DFT results

Sn2SI2 (C2/m, #12) by HSEsol => net magnetic moment 0.00 μB/atom
Cs2Rb4SbP (R-3m) by r²SCAN+rVV10 => net magnetic moment 0.00 μB/atom
Sn2(BO3)I (P321, #150) by r²SCAN+rVV10 => net magnetic moment 0.00 μB/atom
NiFeCrO4 (Imma, #74) by r2SCAN meta-GGA => net magnetic moment 0.00 μB/atom; vs observed: NiFeCrO4 (spinel, Fd-3m): saturation moment per atom 0.086 μB
Th4C3 (Pm-3m, #221) by r2SCAN meta-GGA => net magnetic moment 0.00 μB/atom
LaNpF6 (Amm2, #38) by r2SCAN meta-GGA (remark: the magnetic order is undecided) => net magnetic moment 0.50 μB/atom
LiBaSF (P4/nmm, #129) by HSE06 hybrid DFT => net magnetic moment 0.00 μB/atom
IrSCl (R3m) by r²SCAN+rVV10 => net magnetic moment 0.00 μB/atom
CsNaH2 (P63/mmc, #194) by r²SCAN+rVV10 => net magnetic moment 0.00 μB/atom
Cs2TlLuI6 (Fm-3m) by HSEsol => net magnetic moment 0.00 μB/atom
La5Pb3As (P63/mcm) by r2SCAN meta-GGA => net magnetic moment 0.00 μB/atom
NaMgSCl7 (R3, #146) by r2SCAN meta-GGA => net magnetic moment 0.00 μB/atom
TlFeCl4 (R3, #146) by r²SCAN+U+rVV10 => net magnetic moment 0.00 μB/atom
CaC2 (calcium dicarbide) (I4/mmm, #139) by r²SCAN+rVV10 => net magnetic moment 0.00 μB/atom
Gd3AlO6 (Cmc21) by DFT (PBE) => net magnetic moment 0.00 μB/atom
La2MgGa2 (P4/mbm, #127) by r2SCAN meta-GGA => net magnetic moment 0.00 μB/atom